DFT results

| compound | functional | remark | log10 of an upper bound on the high-pressure rate constant in s⁻¹ (200 °C) | log10 of an upper bound on the high-pressure rate constant in s⁻¹ (300 °C) | log10 of an upper bound on the high-pressure rate constant in s⁻¹ (400 °C) |
|---|---|---|---|---|---|
| gas-phase reaction HfCl2(OH)2 → HfCl2(OH) + OH | a collision-limit estimate on r²SCAN-D4//PBE0-D3(BJ) | not checked against measurements | -41.9 | -31.6 | -24.4 |